Simulation summary

We ran DFT-HSE06 on Al₄GaP₅ (space group Imm2, no. 44) and found that its calculated electronic band gap is 2.26 eV. When Ti₃Ga₂O₇ (space group P2₁/m, no. 11) is calculated with r2SCAN+U, the mass per unit volume is 4.01 g/cm^3 and the energy above the convex hull of competing phases is 179 meV atom⁻¹. We ran PBEsol, at 300 K with vibrations on RaTlO₃ (space group Pm3̄m, no. 221) and found that its PBEsol volume at room temperature including vibrational effects is 16.47 Å³/atom. We ran derived from Boltzmann transport at a constant relaxation time (r2SCAN's bands fitted to HSE06's, with spin-orbit coupling), and from Boltzmann transport with scattering in proportion to the density of states (r2SCAN's bands fitted to HSE06's, with spin-orbit coupling) on TlTe (space group R3m) and found that its undoped Seebeck coefficient at room temperature on which both scattering models agree is 0.0 μV K⁻¹. We ran DFT-r2SCAN on the (100) surface of TiSnO4 (space group Pbca) and found that its ionisation energy is 8.07 eV. We ran rev-vdW-DF2 on Mg₂LiSbP (space group P2₁, no. 4) and found that its V/N is 21.6 Å³/atom. We ran r2SCAN+U on Mo₂WO₆ (space group P3̄1m, no. 162) and found that its maximum atomic magnetic moment μ_max is 1.60 μB, its saturation magnetic polarisation Js is 0.00 T and its energy advantage of parallel spin alignment over the best alternative arrangement is -377 meV per magnetic atom. We ran r2SCAN+rVV10 on PbCa₂GeTe₄ (space group Pm, no. 6) and found that its net magnetization is 0.00 μB/atom. We ran r2SCAN+rVV10 on CsRhTe2 (space group P63/mmc) and found that its mass per unit volume is 6.72 g/cm^3, its energy above the convex hull of competing phases is 30 meV atom⁻¹ and its atomization energy per atom is 3.63 eV/atom. We ran DFT-r2SCAN on Bi₂O₂Te (bismuth oxytelluride) (space group I4/mmm, no. 139) and found that its V/N is 20.4 Å³/atom. We ran DFT-r2SCAN on AlMg₂NaSe₄ (space group Pmn2₁, no. 31) (remark: without LO-TO splitting) and found that its highest optical phonon frequency at Γ is 378 cm^-1. When BeB2S4 (space group I-4) is calculated with DFT-PBEsol, the shear modulus μ is 75 GPa and the Young's modulus E is 178 GPa.